Simulation summary

Calculations on neutral V_{Hf} in TaHf2Ge6 [C222] (supercell of 36 atoms) with hybrid DFT (HSE06) yield a density of electronic states g(E) within roughly 0.4 eV on either side of the Fermi level of 0.271 states/eV per atom.
Calculations on Zr3Ti3Sn2 [Pm] with DFT (r2SCAN) yield a density of electronic states g(E) within roughly 0.4 eV on either side of the Fermi level of 0.939 states/eV per atom and an alloy formation enthalpy from the Pmmn parent compounds Ti3Sn and Zr3Sn of 30.59 meV/atom.
Calculations on neutral V_{Sr} (next to 3 Ca and 9 Sr) in ordered Sr0.375Ca0.625 [R-3m] (supercell of 32 atoms) with r2SCAN-L yield a density of electronic states g(E) within roughly 0.4 eV on either side of the Fermi level of 1.218 states/eV per atom.
Calculations on Ni_{Co} in AlInCo2Ir2Hf2 [P-4m2] (on 1 of 8 sublattice sites) with DFT (r2SCAN) yield a density of electronic states g(E) within roughly 0.4 eV on either side of the Fermi level of 0.309 states/eV per atom, a degree of spin polarisation around E_F of 67.09 %, a total spin moment m_s of the cell of 9.005 μB and a maximum atom-resolved spin moment of 1.480 μB.
With BEEF-vdW, we obtain for In_{Mg} (9-fold site) in ordered Ba0.75Ca0.25Mg [P4/mmm] (on 1 of 16 sublattice sites) a density of electronic states g(E) within roughly 0.4 eV on either side of the Fermi level of 0.941 states/eV per atom.
Calculations on Cu_{Ru} (site 1 of 4) in Co3Ir5Ru4 [P3m1] (25% Cu substitution) with DFT (r2SCAN) yield a density of electronic states g(E) within roughly 0.4 eV on either side of the Fermi level of 0.920 states/eV per atom, a degree of spin polarisation around E_F of -3.99 %, a total spin moment m_s of the cell of 6.163 μB and a maximum atom-resolved spin moment of 1.872 μB.
Calculations on Ga4ZnPd3Sr2 [P-4m2] with DFT (PBEsol) yield a density of electronic states g(E) within roughly 0.4 eV on either side of the Fermi level of 0.510 states/eV per atom.
Calculations on Ge4Si11C [Cm] with DFT (PBEsol) yield a density of electronic states g(E) within roughly 0.4 eV on either side of the Fermi level of 0.079 states/eV per atom.
Calculations on a neutral Pd vacancy (site 1 of 2) in CaPd6In6 [C2/m] (26-atom cell) with WC yield a density of electronic states g(E) within roughly 0.4 eV on either side of the Fermi level of 0.465 states/eV per atom.
With DFT (PBEsol), we obtain for Ca_{Ba} in Al3MnBa [Pm-3m] (on 1 of 8 sublattice sites) a density of electronic states g(E) within roughly 0.4 eV on either side of the Fermi level of 0.423 states/eV per atom.
With vdW-DF2, we obtain for neptunium dihydride (NpH2) [Fm-3m] (remark: not the ground state) a density of electronic states g(E) within roughly 0.4 eV on either side of the Fermi level of 1.216 states/eV per atom, a degree of spin polarisation around E_F of 69.17 % and a maximum atom-resolved spin moment of 3.805 μB.
Calculations on neutral Ta_{i} in Pt2TaSSe5 [P3m1] (supercell of 36 atoms) with mBEEF yield a density of electronic states g(E) within roughly 0.4 eV on either side of the Fermi level of 0.354 states/eV per atom.
Calculations on Al3RuNb2 [P63/mmc] with DFT (r2SCAN) yield a density of electronic states g(E) within roughly 0.4 eV on either side of the Fermi level of 0.624 states/eV per atom.
Calculations on Nb_{Ta} (site 2 of 2) in WTaC [P-3m1] (25% Nb substitution) with WC yield a density of electronic states g(E) within roughly 0.4 eV on either side of the Fermi level of 0.362 states/eV per atom.
Calculations on Al_{Sn} (site 4 of 5) in ordered Sn0.5Ge0.4Si0.1 [C2] (on 1 of 15 sublattice sites) with DFT (PBEsol) (remark: doubtful: it relaxed to a cell whose proportions differ from the given one's by over 8%) yield a density of electronic states g(E) within roughly 0.4 eV on either side of the Fermi level of 0.157 states/eV per atom.
Calculations on a neutral C vacancy (site 2 of 3) in ZrTi7C4 [Pm] (36-atom cell) with DFT (LDA) yield a density of electronic states g(E) within roughly 0.4 eV on either side of the Fermi level of 0.742 states/eV per atom.